Calculated properties

According to r²SCAN, In₃PAs₂ (space group I-4m2, no. 119) has a ΔE_f of -0.4 eV atom⁻¹.

At the r²SCAN level, CaLa₂AuAl₃Ge₂ (space group Amm2, no. 38) shows a ΔE_f of -0.7 eV atom⁻¹.

At the AM05 level, InGaPAs (space group Pmc2₁, no. 26) (remark: doubtful: it includes the strain energy of another functional's geometry) shows a ΔE_f of -0.3 eV atom⁻¹.

At the optB88-vdW level, Ni2In-type BaF₂ shows a ΔE_f of -4.2 eV atom⁻¹. As measured, BaF2 (Fm-3m) has a formation enthalpy of -1209 kJ/mol (298 K).